Calculated properties

Crystal, System, Theory, Remark, Result
H-decorated O vacancy near the interface of amorphous HfO2 on amorphous SiO2, 1.5 Å into the amorphous SiO2 from interface 1, hybrid DFT (HSE06), one site in one model; this method missed its lab check, "isotropic part of the 177Hf hyperfine tensor at the atom with the largest spin, charge state 0 367.0 MHz"
O vacancy near the HfO2/Ga-terminated GaAs(001) interface, "5.7 Å into the amorphous HfO2 from interface 2, the lower cation-terminated (001) face of GaAs against HfO2, at a site bonded to 3 Hf", hybrid DFT (HSE06), one site in one model; this method missed its lab check, "isotropic part of the 177Hf hyperfine tensor at the atom with the largest spin, charge state +1 238.9 MHz"
O vacancy near the interface of HfO2 on SiO2 on Si(001), "2.8 Å into the amorphous HfO2 from interface 3, the second interface of SiO2 with HfO2, at a site bonded to 4 Hf", hybrid DFT (HSE06), one site in one model; this method missed its lab check, "isotropic part of the 177Hf hyperfine tensor at the atom with the largest spin, charge state +1 123.9 MHz"